Simulation summary

We ran HISS on an As dangling bond (backed by one As, one Ga and one In) with Se in place of the As near the interface of Al2O3 on As-terminated In0.5Ga0.5As(001) (0.9 Å into the In0.5Ga0.5As from interface 1, the upper As-terminated (001) face of In0.5Ga0.5As against Al2O3) (remark: one site in one model; shallow levels aren't counted; includes a wider rearrangement of the stack) and found that its stable charge state at the VBM of In0.5Ga0.5As is 0.00 e and its lowest-energy charge state with the Fermi level at the In0.5Ga0.5As CBM is -2 e.